Simulation summary

Q: What does rVV10 give for FeC2N2Se2 (No. 12) (remark: not the ground state)?
A: The bulk modulus B is 24 GPa.

Q: What does LDA give for PbCoNb (No. 216)?
A: The bulk modulus B is 168 GPa.